We ran DFT (PBE) on Pb substituting for Al (site 1 of 4) in Al4BAs4Sb (P1) (1 in 12) (remark: doubtful: it includes the strain energy of another functional's geometry) and found that its substitution energy is 1.85 eV.
We ran DFT (LDA) on Sn substituting for In in Sc5InN6 (P-3m1) (1 in 4) (remark: doubtful) and found that its substitution energy is -0.22 eV.